Computed values

cubic Fe5Ni3 [Im-3m]
functional: GGA-PBE
volume: 12 Å³ per atom

orthorhombic WTiSi2 [Imm2], +1% axial strain along [001] at fixed cross-section
functional: GGA-PBEsol
density of states within about 0.2 eV of the Fermi level: 0.374 states/eV per atom
mean Fermi velocity: 5.012 10⁵ m/s
energy relative to the unstrained cell: 0.952 meV/atom
uniaxial stress, positive in tension: 2.348 GPa

NbMo2CN2 [P-6m2]
functional: GGA-PBEsol
volume: 10 Å³ per atom

Sr3PBi [Pm-3m]
functional: GGA-PBEsol
density: 4.503 g/cm³
mean distance to the nearest neighbour: 3.087 Å
lattice constant a: 5.702 Å
mean distance from the P site to its 6 nearest neighbours: 2.851 Å

HfSSe, isolated sheet, in-plane strain: +0.5%, biaxial
functional: PET-MAD-S 1.6 (machine-learned potential)
remark: without LO-TO splitting
top optical phonon: 301 cm⁻¹

orthorhombic Hf2ZrTaSi4 [Pmmm], P = 12 GPa
functional: GGA-PBE
volume: 16 Å³ per atom

InGaAlN3 [Imm2]
functional: GGA-PBE
mean electron mass: 0.14 electron masses

trigonal SnSi7C8 [P3m1]
functional: GGA-PBE
lattice constant a: 3.156 Å
lattice constant c: 20.75 Å
density: 3.818 g/cm³
mean distance to the nearest neighbour: 1.905 Å